Computed values

When triclinic CoHPO$_3$·H$_2$O (P1) is calculated with r²SCAN+U+rVV10, the net spin moment is 0.00 Bohr magnetons per atom.
When rhombohedral RbBiS$_2$ (R$\bar{3}$m) is calculated with r²SCAN+rVV10, the net spin moment is 0.00 Bohr magnetons per atom.
When CsTi2Nb4Sb6 (C2/m) is calculated with r²SCAN+rVV10, the average volume per atom is 26.0 Å³/atom.
We ran r²SCAN on orthorhombic BaSc$_2$Se$_4$ (Cmcm) and found that its formation energy per atom is -2.09 eV per atom.
When orthorhombic Sr$_2$MgGeO$_5$ (Ima2) is calculated with HSE06, the calculated electronic band gap is 2.86 eV.
We ran r²SCAN+rVV10 on rhombohedral LiBiO$_3$ (R$\bar{3}$) and found that its density is 7.18 g/cm^3, its energy above the lowest-energy combination of other phases is 50 meV/atom and its cohesive energy E$_c$ is 3.86 eV per atom.
When MnGa15As15Te (R3m) is calculated with HSE06, the calculated electronic band gap is 1.25 eV.
When Li2CaTiO4 (I-42m) is calculated with evGW0 from r²SCAN, the evGW0 direct band gap is 7.84 eV.